We ran DFT (PBEsol) on the band of the O-H stretch of weakly hydrogen-bonded OH bonded to Si (one mode per cell) at the reacting site after the step O-MoCl4* + H2S → O-MoCl3(SH)* + HCl (earlier: MoCl5 binds at O-H and loses Cl as HCl) on α-cristobalite SiO₂(101) with a single-silanol density of 4.9 nm⁻² (1.6 nm² supercell) (remark: not checked against measurements; the product may have lower forms) and found that its infrared band strength per cell for out-of-plane polarisation is 21 km/mol.